First-principles data

GGA-PBEsol gives tetragonal SrMg2As2 (space group I4/mmm, no. 139) (remark: without LO-TO splitting) a highest zone-center phonon of 316 cm⁻¹. PET-OMat-S (machine-learned potential) gives InGa3TlSb5 (space group R3m) (remark: without LO-TO splitting) a highest zone-center phonon of 201 cm⁻¹. r²SCAN predicts that hexagonal Al4SiC4 (space group P6_3mc, no. 186) (+3% uniaxial strain along [1-100]) (remark: without LO-TO splitting) has a highest zone-center phonon of 918 cm⁻¹. GGA-PBEsol predicts that VMoSi2 (space group Pmm2) (remark: without LO-TO splitting) has a highest zone-center phonon of 445 cm⁻¹. GGA-PBEsol predicts that PdMgF6 (space group R-3) (on the lattice of PdZnF6) (remark: without LO-TO splitting) has a highest zone-center phonon of 593 cm⁻¹. rVV10 gives monoclinic GaSbSeTe2 (space group C2/m, no. 12) (remark: without LO-TO splitting) a highest zone-center phonon of 231 cm⁻¹. GGA-PBEsol gives tetragonal MgLaAl2 (space group P4/mmm, no. 123) (remark: without LO-TO splitting) a highest zone-center phonon of 234 cm⁻¹. Measurements on Si (Fd-3m) at ambient pressure find a highest zone-centre phonon of 523 cm⁻¹ (298 K, Raman scattering). r²SCAN predicts that BC8 Si (at 4 GPa) (remark: without LO-TO splitting) has a highest zone-center phonon of 491 cm⁻¹.